First-principles data

- FrH2AsO4 (Fdd2): r2SCAN shifted to the HSE06 gap refractive index n$_a$ at 589 nm 1.60, RI at 589 nm (along b) 1.64, refractive index at 589 nm for light polarized along c 1.59
- As2Se5 (Fdd2): r2SCAN+rVV10 theoretical density 4.22 g/cm3; vs measured: As2Se5 (amorphous, glass): density 4.53 g/cm³
- monoclinic ZnPSeS$_2$ (C2/m, no. 12): r2SCAN+SOC SOC-induced valence-band spin splitting 0.00 meV, linear-in-k valence-band spin-splitting parameter 0.00 eV Å, spin splitting of the conduction band 0.00 meV, coefficient α of the linear-in-k spin splitting in the conduction band 0.00 eV Å
- cubic Laves phase TaCo$_2$: r2SCAN Ta 5d partial density of states at the Fermi level per eV per Ta atom 0.85, Co 3d partial density of states at the Fermi level per eV per Co atom 0.51